DFT results

crystal & symmetry & system & method & remark & result \\
\hline
Ta3W2Au4 & I4/mmm & - & r2SCAN & - & volume 17.2 Å³/atom \\
Li4Cd3Ga & P-4m2 & - & r²SCAN+rVV10 & - & shear modulus 24 GPa; Young's modulus 61 GPa \\
(001) Ni2Pt3Au2 surface & I4/mmm & slab: large & r2SCAN & - & adsorption energy of H by r2SCAN -0.05 eV; adsorption energy of CO by r2SCAN -0.62 eV; adsorption energy of H less that of CO by r2SCAN 0.57 eV \\
Gd4InAl3Ta2O16 & P21 & - & r²SCAN+rVV10 & - & density 7.62 g/cm³; energy above competing phases 64 meV/atom; cohesive energy 6.96 eV/atom \\
GdCuO3 & R-3c & - & r²SCAN+U & - & shear modulus 75 GPa; Young's modulus 198 GPa \\
dimolybdenum phosphide & Pnma & - & r2SCAN & - & volume 14.7 Å³/atom \\
IrVO4 & Cmcm & - & r2SCAN & no self-trapped carrier was found & electron self-trapping energy 0.00 eV \\
KSrZnSiC6 & P-6m2 & - & r2SCAN & - & shear modulus 59 GPa; Young's modulus 144 GPa \\
EuSc4O6 & Cmcm & - & r2SCAN & - & density 5.41 g/cm³; energy above competing phases 72 meV/atom; cohesive energy 6.65 eV/atom; states at Fermi level 0.30 per eV per atom \\
TbRhAl2 & Cmcm & - & r2SCAN & - & density 6.98 g/cm³; energy above competing phases 21 meV/atom; states at Fermi level 0.58 per eV per atom \\
Cs20As4PoS15F8 & Cm & - & HSEsol & - & theoretical band gap 2.43 eV \\
hexagonal nickel monoantimonide & - & - & PBEsol & - & shear modulus 58 GPa; Young's modulus 151 GPa \\